First-principles data

Q: What does rev-vdW-DF2//r2SCAN+rVV10 give for the reaction [C5H14NSi]* + Hf(NMe2)4 → NMe2* + [C5H14NSi]Hf(NMe2)3* (Hf(NMe2)4 = tetrakis(dimethylamido)hafnium) at a full inhibitor layer of (dimethylamino)trimethylsilane (bound by SiMe3(NMe2) → SiC5H14N* + ½ H2; 1.9 per nm²) on Ru (0001), bare (1.57 nm² cell) (remark: not checked against measurements)?
A: The reaction energy (from the separated reactants to the adsorbed products) is 0.40 eV.

Q: What does rev-vdW-DF2 give for the reaction MoO2I2* → MoO2I* + I* on Mo(110) (remark: this method puts whole depositions too far uphill; a bond is so stretched that an adsorbate may be little more than its pieces)?
A: The reaction energy (each species adsorbed separately) is -0.36 eV.